{"formula": "Pnma Ca2Ge(100) on I4/mmm Ca4Bi2O(001)", "xc": "r²SCAN+rVV10 with HSE06 band edges", "valence offset (film less substrate) [eV]": -0.524, "conduction offset (film less substrate) [eV]": -0.753}